the Ru adatom on Al/Ru-terminated CsCl-type RuAl(211) (ideal cut) was studied in DFT (PBEsol) (remark: the same calculation in r2SCAN missed its lab check on pure metals' adatoms; its lowest form is Ru on Al's site plus Al adatom; this ideal face wouldn't be stable in equilibrium; uses lower magnetic states in which it wasn't relaxed), where its activation energy for migration along [01-1] equals 2.00 eV, its energy barrier for migration parallel to [01-1] from the lowest metastable minimum on the path equals 1.09 eV, its height of the saddle point above the unreconstructed defect for motion along [01-1] equals 1.04 eV, its energy barrier to migration at right angles to [01-1] equals 1.90 eV, its ETS − E(lowest metastable state) on the migration path across [01-1] equals 0.98 eV and its TS energy across [01-1] relative to the unreconstructed defect equals 0.94 eV.